DFT results

Ag2Rh3Zn [P4/mmm] was studied in DFT-HSE06, where its density of states within about 0.2 eV of the Fermi level equals 0.392 states/eV per atom, its spin polarisation near the Fermi level equals -32.29 % and its largest spin moment on one atom equals 1.417 μB.